Calculated properties

Ge2 S1 Te1 [R3m, rhombohedral], nitrogen on the sulfur site (N_S), 25% N by RPBE -> computed width of the largest electronic gap close to EF 0.343 eV, computed electronic gap between occupied and empty levels 0.000 eV
N4 Sn3 [P31c, trigonal] by hybrid DFT (HSE06) -> computed width of the largest electronic gap close to EF 1.567 eV, computed electronic gap between occupied and empty levels 1.567 eV [measured: N4 Sn3 (γ, spinel, Fd-3m): band gap = 1.55 eV]
TiSiO4 [Cmmm], neutral Si vacancy, 24-atom cell by DFT (PBEsol) (remark: doubtful: the moment doesn't fit the electron count, so bands are partly filled on this k-mesh) -> computed width of the largest electronic gap close to EF 1.388 eV, computed electronic gap between occupied and empty levels 0.000 eV
GeSiO4 [Cmmm], Ga substituting for Si, under +1% of biaxial strain in the (001) plane ({001} on the underlying tetragonal axes), 1 in 4 by PBEsol+D3 -> computed width of the largest electronic gap close to EF 2.713 eV, computed electronic gap between occupied and empty levels 0.000 eV